DFT results

Compound  Case  Functional  Remark  Binding energy (positive if bound) relative to interstitial F 4.2 Å into the amorphous Al₂O₃, Fermi level at the VBM of amorphous InGaZnO₄ [eV]  Energy to release F to an interstitial site 4.2 Å into amorphous Al₂O₃, Fermi level at mid-gap of amorphous InGaZnO₄ [eV]  Eb (positive if bound) vs. interstitial F 4.2 Å into amorphous Al₂O₃, EF at the conduction band minimum of amorphous InGaZnO₄ [eV]
V_O with added F near the a-Al₂O₃/a-InGaZnO₄ interface  5.1 Å from interface 1 on the amorphous Al₂O₃ side  HSE06 hybrid DFT  one site in one model; a nearby site is lower; a lower state of another sort isn't counted; a lower structure may be missing; not checked against measurements  2.37  2.37  2.37